- RbAlSiTe4 [Ama2, no. 40]: r2SCAN+rVV10 mass per unit volume 4.16 g/cc, energy above the convex hull of competing phases -16 meV per atom, cohesive energy Ec 3.38 eV atom⁻¹
- KCu3Se2 [P-3m1, no. 164]: r2SCAN+rVV10 mean atomic volume 24.4 Å3/atom